Calculated properties

| compound | case | functional | remark | result |
|---|---|---|---|---|
| bare Mo(110) slab | Cl atom (in Cl3Si; bonded to Si, and to Mo of the surface) of the adsorbed product of the step SiCl4 → SiCl3* + Cl*, surface coverage 0.89 nm⁻² | r2SCAN ΔSCF on r2SCAN+rVV10 geometries | not checked against measurements; the product may have lower forms | Cl 2p3/2 binding energy shift relative to Cl bonded to Si in gas-phase SiCl$_{4}$ (work function of the adsorbate-free surface added) -2.71 eV; initial-state contribution to the chlorine 2p3/2 chemical shift from chlorine bonded to silicon in SiCl$_{4}$ vapour, corrected by adding the adsorbate-free substrate's work function 0.22 eV; core-hole screening part of the Cl 2p3/2 CLS relative to Cl bonded to Si in an isolated SiCl$_{4}$ molecule, with the pre-adsorption surface work function added to the binding energy -2.93 eV |
| bare amorphous InGaZnO4 | Cl atom (bonded to O and Zn of the surface) of reacted Cl2 (split into Cl (on Zn) and Cl (on O and Zn)), coverage 0.86 per nm² | PBEsol ΔSCF on r2SCAN+rVV10 geometries | not checked against measurements; one small patch, and a learned potential made the glass; other products may be lower; less sure, as electrons probably drifted into a level that the hole pulls down | Cl 2p3/2 XPS chemical shift referenced to the Cl-bonded Cl atom of gas-phase Cl$_{2}$ -1.08 eV |
| bare Ru(0001) slab | Cl atom (bonded to 3 Ru of the surface; one of 4 alike) of reacted SnCl4 (split into Sn (on Ru) and 4 × Cl (on Ru)), surface coverage 0.99 nm⁻² | PBEsol ΔSCF on r2SCAN+rVV10 geometries | not checked against measurements; other products may be lower | Cl 2p3/2 binding energy shift relative to Cl bonded to Sn in gas-phase SnCl$_{4}$ (work function of the adsorbate-free surface added) -2.15 eV |
| OH-terminated m-HfO$_{2}$(-111) (terminal OH: 2.3 nm⁻², bridging OH: 2.3 nm⁻²) | Cl atom (bonded to Ti, and to Hf of the surface; one of 2 alike) of intact adsorbed TiCl4, surface coverage 0.76 nm⁻² | HSE06 ΔSCF on r2SCAN+rVV10 geometries | not checked against measurements; a bond of the surface opens | Cl 2p3/2 binding energy shift relative to Cl bonded to Ti in gas-phase TiCl$_{4}$ -2.14 eV |